DFT results

Sc<sub>2</sub>(CN<sub>2</sub>)<sub>3</sub> in R-3c, interstitial Mg atom (Mg<sub>i</sub>) by DFT-r2SCAN (remark: with one Sc atom pushed out of its site, with the framework broken) -> binding energy of one added Mg atom -0.75 eV